Simulation summary

WMn2Al [P4/mmm], on the lattice of WMn2In by PBEsol -> near-Fermi-level density of states (DOS, window half-width ≈ 0.2 eV) 0.979 states/eV per atom, mean Fermi velocity ⟨v$_{F}$⟩ 1.855 10⁵ m/s, spin polarisation in the vicinity of the Fermi level -74.19 %, largest single-site spin moment (m$_{max}$) 0.517 Bohr magnetons, MCA energy (positive for easy-axis anisotropy) -0.126 meV/atom, K$_{u}$ -1.443 MJ/m³
Sc$_{3}$AgZn$_{2}$ intermetallic [P-3m1] by PBEsol -> average volume per atom 19 Å^3/atom
titanium palladium nickel silicide (Ti$_{2}$PdNiSi$_{4}$) [Pm], -3.6% [010] uniaxial strain by PET-OMat-S (machine-learned potential) -> average volume per atom 14 Å^3/atom
W$_{4}$Mo$_{3}$ intermetallic [R-3m] by SevenNet-0 (machine-learned potential) -> frequency of the lowest Γ-point optical mode (negative values denote imaginary frequencies) 50.51 cm^-1